DFT results

intermetallic CoIr (#156) by HSE06 => theoretical energy gap 0.0 eV
SiC (#115), biaxially strained by +0.5% in the (001) plane by N12 => theoretical energy gap 0.0 eV [experimental value: unstrained SiC (4H, P63mc): band gap 3.26 eV (below 5 K)]